La9Mn2Sn3 [P-3m1] was studied in SG4, where its density of states N(E) averaged over approximately EF ± 0.4 eV equals 0.756 states/eV per atom.
CdPbAs2 [Ama2] (on the lattice of CdSnAs2) was studied in r²SCAN, where its density of states N(E) averaged over approximately EF ± 0.4 eV equals 0.147 states/eV per atom.
Within GAM, Ta2WVTe8 [No. 156] (+1.6% biaxial strain in the (0001) plane) (remark: doubtful) is found to have a density of states N(E) averaged over approximately EF ± 0.4 eV of 0.522 states/eV per atom.
Cr5B3 [No. 140] (-0.75% biaxial strain in the (001) plane) was studied in HISS, where its density of states N(E) averaged over approximately EF ± 0.4 eV equals 0.444 states/eV per atom, its strain-induced change in total energy equals 2.142 meV/atom and its average in-plane stress (tensile positive) equals -5.316 GPa.
Within PBEsol, ReNiSn [No. 215] is found to have a density of states N(E) averaged over approximately EF ± 0.4 eV of 1.021 states/eV per atom, a spin polarization near EF of 0.74 %, a maximum site-projected spin moment of 0.192 Bohr magnetons and an energy per atom referenced to the F-43m atomic arrangement of -77.64 meV/atom.
TaNb2MoS8 [No. 25] (at 1.5 GPa) was studied in rev-vdW-DF2, where its density of states N(E) averaged over approximately EF ± 0.4 eV equals 0.589 states/eV per atom.
Ti12FeCo3 [C2/m] (-1% biaxial strain in the (001) plane) was studied in PBEsol, where its density of states N(E) averaged over approximately EF ± 0.4 eV equals 1.184 states/eV per atom, its strain-induced change in total energy equals 2.437 meV/atom and its average in-plane stress (tensile positive) equals -2.323 GPa.
Within r2SCAN+SOC, NbPdSi [No. 62] (+1.2% biaxial strain in the (010) plane) is found to have a density of states N(E) averaged over approximately EF ± 0.4 eV of 0.525 states/eV per atom.
Cd2V3O8 [No. 12] was studied in PBEsol, where its density of states N(E) averaged over approximately EF ± 0.4 eV equals 0.501 states/eV per atom, its spin polarization near EF equals 75.62 % and its maximum site-projected spin moment equals 0.975 Bohr magnetons.
Within PBEsol, Ti2Mo8AlNi [No. 2] (at 6 GPa) is found to have a density of states N(E) averaged over approximately EF ± 0.4 eV of 0.947 states/eV per atom.
Y6SiGe5 [No. 5] (on the lattice of Zr6SiGe5) was studied in r²SCAN, where its density of states N(E) averaged over approximately EF ± 0.4 eV equals 0.540 states/eV per atom.
Within PBEsol, Sn3CGe2 [No. 115] (+0.75% uniaxial strain along [001]) is found to have a density of states N(E) averaged over approximately EF ± 0.4 eV of 0.172 states/eV per atom, a strain-induced change in total energy of 0.219 meV/atom and a uniaxial stress (+ tensile, − compressive) of 0.514 GPa.
TaCoSe5 [No. 63] was studied in HSE06, where its density of states N(E) averaged over approximately EF ± 0.4 eV equals 0.333 states/eV per atom.
Within BEEF-vdW, TiCuAgF8 [No. 156] (at 16 GPa) (remark: doubtful) is found to have a density of states N(E) averaged over approximately EF ± 0.4 eV of 0.520 states/eV per atom and a maximum site-projected spin moment of 0.191 Bohr magnetons.
Within r2SCAN+rVV10, HfTaTeSSe2 [Pm] (+2.4% biaxial strain in the (001) plane) is found to have a density of states N(E) averaged over approximately EF ± 0.4 eV of 0.472 states/eV per atom, a strain-induced change in total energy of 12.58 meV/atom and an average in-plane stress (tensile positive) of 3.232 GPa.
Within vdW-DF, Hf4WSe5Te5 [No. 156] (remark: doubtful: the average over energy may be far from the value at the Fermi level itself, and can even change the other way) is found to have a density of states N(E) averaged over approximately EF ± 0.4 eV of 0.339 states/eV per atom.
Within HSE06, Y3Co7Pd2 [R-3m] is found to have a density of states N(E) averaged over approximately EF ± 0.4 eV of 0.371 states/eV per atom, a spin polarization near EF of -2.12 % and a maximum site-projected spin moment of 2.124 Bohr magnetons.
Lu2Pd5B4 [No. 69] was studied in SOGGA11, where its density of states N(E) averaged over approximately EF ± 0.4 eV equals 0.522 states/eV per atom.
Within PBEsol+D3(BJ), Sn4S5Te3 [P3m1] (-1% uniaxial strain along [1-100]) is found to have a density of states N(E) averaged over approximately EF ± 0.4 eV of 0.289 states/eV per atom.
VFe5S8 [No. 6] (at 20 GPa) was studied in PBEsol, where its density of states N(E) averaged over approximately EF ± 0.4 eV equals 0.594 states/eV per atom.
Rb2NaTa3S9 [No. 164] was studied in vdW-DF-C09, where its density of states N(E) averaged over approximately EF ± 0.4 eV equals 0.340 states/eV per atom.
HfZr3Co4Pt4In4 [P-43m] (spins up-up-down-down) was studied in HSE06, where its density of states N(E) averaged over approximately EF ± 0.4 eV equals 0.172 states/eV per atom and its maximum site-projected spin moment equals 1.902 Bohr magnetons.
Within PBEsol, Ni4In3Sn3Sb2 [R3m] is found to have a density of states N(E) averaged over approximately EF ± 0.4 eV of 0.400 states/eV per atom.
MnFeCo3Ni3 [No. 66] was studied in BEEF-vdW, where its density of states N(E) averaged over approximately EF ± 0.4 eV equals 1.094 states/eV per atom, its spin polarization near EF equals -36.69 % and its maximum site-projected spin moment equals 3.148 Bohr magnetons.